DFT results

At the GGA-PBEsol level, trigonal ZrLi<sub>2</sub>F<sub>6</sub> (remark: the highest polar mode's) shows a TO phonon frequency at Γ of 487 cm⁻¹. According to GGA-PBE, HfAu3 in Pmmn has a formation energy from the elements of -0.49 eV/atom.